Simulation summary

[Ru(C2H3O2)3(H2O)3] dissolved in water (octahedral, doublet, ligand bound by 3 carboxyl O; ligand, in any protonation state: acetate) was studied in ωB97M-V/SMD//B3LYP-D4 with no outer waters, where its lowest Wiberg bond order from Ru to the ligand's carboxyl O equals 0.41, its highest Wiberg bond order from Ru to the ligand's carboxyl O equals 0.46, its lowest Wiberg bond order from Ru to water equals 0.34 and its highest Wiberg bond order from Ru to water equals 0.36.